First-principles data

aqueous reaction Zr(OH)3-OSi(OH)3 + F⁻ (Zr–O cleavage, Zr silicate cluster model), 3 additional explicit waters, etchant concentration 1 mol/L, via initial coordination of the entering group to the metal by ωB97M-V/SMD//B3LYP-D4 (remark: this method missed its lab check; includes the metal's uptake of water; the metal may hold too few waters; forms with a further bridge, which can be much lower, were left out) → electronic energy of the reactant complex relative to the separated reactants -134.7 kJ/mol, electronic energy of the first transition state relative to the separated reactants (Zr-F forms) -94.8 kJ/mol, electronic energy of the first intermediate relative to the separated reactants (with the bond whole and a new group other than water on the metal) -156.5 kJ/mol, electronic energy of the second transition state relative to the separated reactants (2 H transfers) -99.3 kJ/mol, electronic energy of the second intermediate relative to the separated reactants (with the bond whole and a new group other than water on the metal) -122.6 kJ/mol, electronic energy of the third transition state relative to the separated reactants (Zr-O breaks) -104.2 kJ/mol
Si(GeH3)2(OH)-SiH3/HF2⁻ etch reaction (SiGe cluster model, Si-Si bond breaking, aqueous), associative pathway, 3 additional explicit waters, etchant concentration 1 mol/L by ωB97M-V/SMD//B3LYP-D4 (remark: this method missed its lab check) → electronic energy of the reactant complex relative to the separated reactants -36.8 kJ/mol, electronic energy of the first transition state relative to the separated reactants (Si-F forms and 2 H transfers) -11.6 kJ/mol, electronic energy of the first intermediate relative to the separated reactants (adduct) -25.0 kJ/mol, electronic energy of the second transition state relative to the separated reactants (Si-Si breaks) 8.5 kJ/mol, electronic energy of the second intermediate relative to the separated reactants (with the bond broken and a new group on the center) 10.8 kJ/mol, electronic energy of the product complex relative to the separated reactants -157.0 kJ/mol
Si cluster model SiH(SiH3)2-H undergoing Si-H oxidation by H2O2 in water, 3 extra explicit H2O, [etchant] = 1 M, multistep oxidation pathway by ωB97M-V/SMD//B3LYP-D4 (remark: this method missed its lab check) → electronic energy of the reactant complex relative to the separated reactants -18.4 kJ/mol, electronic energy of the first transition state relative to the separated reactants (Si-O forms and 2 H transfers) 63.7 kJ/mol, electronic energy of the intermediate relative to the separated reactants (adduct) 63.2 kJ/mol, electronic energy of the second transition state relative to the separated reactants (H-O forms, Si-H breaks and O-O breaks) 102.1 kJ/mol, electronic energy of the product complex relative to the separated reactants -441.7 kJ/mol
the aqueous oxidation of the Si-Si bond of SiH2-Si on an edge of a ten-atom cage cut from silicon and capped with H, as on a (100) face (a cluster model of silicon) by H2O2, 3 further explicit waters, etchant at 1 mol/L, multistep oxidation by ωB97M-V/SMD//B3LYP-D4 (remark: this method missed its lab check) → electronic energy of the reactant complex relative to the separated reactants -24.2 kJ/mol, electronic energy of the first transition state relative to the separated reactants (Si-O forms and 2 H transfers) 54.2 kJ/mol, electronic energy of the intermediate relative to the separated reactants (with the bond whole) 52.3 kJ/mol, electronic energy of the second transition state relative to the separated reactants (Si-O forms, Si-Si breaks and O-O breaks) 75.5 kJ/mol, electronic energy of the product complex relative to the separated reactants -495.3 kJ/mol
the aqueous cleavage of the Si-N bond of Si(OH)3-NH2 (a cluster model of silicon nitride) by HF with H3O⁺, 3 further explicit waters, etchant at 1 mol/L, its parts already together, associative path by ωB97M-V/SMD//B3LYP-D4 (remark: this method missed its lab check) → electronic energy of the reactant complex relative to the separated reactants -90.0 kJ/mol, electronic energy of the first transition state relative to the separated reactants (Si-F forms and H transfer) -78.5 kJ/mol, electronic energy of the intermediate relative to the separated reactants (adduct) -143.4 kJ/mol, electronic energy of the second transition state relative to the separated reactants (Si-N breaks and H transfer) -104.4 kJ/mol, electronic energy of the product complex relative to the separated reactants -183.5 kJ/mol
wet-chemical oxidation by aqueous HO2⁻ of the Si-Si bond of SiH2-Si on a Si(100)-like edge of a 10-atom Si cage cluster passivated with H, 3 extra explicit H2O, [etchant] = 1 M, multistep oxidation pathway by ωB97M-V/SMD//B3LYP-D4 (remark: this method missed its lab check) → electronic energy of the reactant complex relative to the separated reactants -34.1 kJ/mol, electronic energy of the first transition state relative to the separated reactants (Si-O forms) -22.2 kJ/mol, electronic energy of the intermediate relative to the separated reactants (adduct) -47.5 kJ/mol, electronic energy of the second transition state relative to the separated reactants (Si-O forms, Si-Si breaks and O-O breaks) -12.3 kJ/mol, electronic energy of the product complex relative to the separated reactants -520.7 kJ/mol
the aqueous cleavage of the Ge-H bond of GeH(GeH3)F-H (a cluster model of germanium) by HF2⁻, 3 further explicit waters, etchant at 1 mol/L, direct path with no adduct by ωB97M-V/SMD//B3LYP-D4 (remark: this method missed its lab check) → electronic energy of the reactant complex relative to the separated reactants -33.1 kJ/mol, electronic energy of the transition state relative to the separated reactants (Ge-F forms, Ge-O forms, Ge-H breaks and 2 H transfers) 71.1 kJ/mol, electronic energy of the product complex relative to the separated reactants -52.5 kJ/mol
Si–N bond cleavage by aqueous H2F3⁻ in the silicon nitride cluster model Si(NH2)2F-NHSiH3, associative pathway, 3 additional explicit waters, etchant concentration 1 mol/L by ωB97M-V/SMD//B3LYP-D4 (remark: this method missed its lab check) → electronic energy of the reactant complex relative to the separated reactants -56.9 kJ/mol, electronic energy of the first transition state relative to the separated reactants (Si-F forms) -40.7 kJ/mol, electronic energy of the first intermediate relative to the separated reactants (adduct) -128.2 kJ/mol, electronic energy of the second transition state relative to the separated reactants (H transfer) -104.6 kJ/mol, electronic energy of the second intermediate relative to the separated reactants (adduct) -137.1 kJ/mol, electronic energy of the third transition state relative to the separated reactants (Si-O forms) -116.0 kJ/mol